optB88-vdW predicts that Ba₂Ru₂AsPF₂ (Imma, orthorhombic) (remark: doubtful: it includes the strain energy of another functional's geometry) has a ΔH_mix relative to BaRuPF (P4/nmm) and BaRuAsF (P4/nmm) of -0.514 meV atom⁻¹.
DFT-HSE06 predicts that the Zr(Hf) defect in HfNb₃O₆ (R3̄, rhombohedral) (1 in 4) has a calculated largest gap near EF of 2.006 eV and a calculated energy gap between occupied and unoccupied states of 2.006 eV.
DFT-r2SCAN gives the ScNiCu (100) surface (Cmcm, orthorhombic) (5.9 Å film) a γ_surf of 1.75 J/m².
r2SCAN+rVV10 predicts that the neutral Ge(S) defect (4-fold site) in GeS (Amm2, orthorhombic) (24-atom cell, Ge-rich) has an E_form of 1.86 eV.
HSE03 gives Ti2Sn3S6Se4 (C2/m) a DOS near EF (about ±0.4 eV) of 0.126 states/eV per atom.
WC gives the LaNi₃Zn₂ (110) surface (Cmcm, orthorhombic) (18.4 Å film) a DOS near EF (about ±0.2 eV) of 0.654 states/eV per atom.
SG4 predicts that the Se(P) defect in BaPt₂P (I4₁/amd, tetragonal) (1 in 8) has a DOS near EF (about ±0.4 eV) of 0.322 states/eV per atom.
DFT (LDA) predicts that Pb substituting for V in rutile VO2 (P42/mnm) (1 in 8) (remark: doubtful: it includes the strain energy of another functional's geometry) has an energy of substitution of 5.43 eV.
HISS gives the (10-10) surface of La6AlTe2 (P-62m) (14.9 Å film) a calculated VBM–CBM gap of 0.00 eV.
HSEsol gives Ta substituting for Ti in Ti2FePt (P4/mmm) (1 in 16) a DOS near EF (about ±0.4 eV) of 0.510 states/eV per atom.
DFT-PBEsol gives the Ni(Co) defect (next to 10 Co and 2 Pd) in Co₈Pd (I4/mmm, tetragonal) (1 in 24) a DOS near EF (about ±0.4 eV) of 1.082 states/eV per atom, a spin polarisation in the vicinity of the Fermi level of -62.19 %, a total spin moment per cell of 39.49 μ_B and a maximum spin magnetic moment on a single atom of 1.731 μ_B.
SG4 predicts that Ga₂Al₄P₃As₃ (Pmm2, orthorhombic) has a calculated largest gap near EF of 1.156 eV and a calculated energy gap between occupied and unoccupied states of 1.156 eV.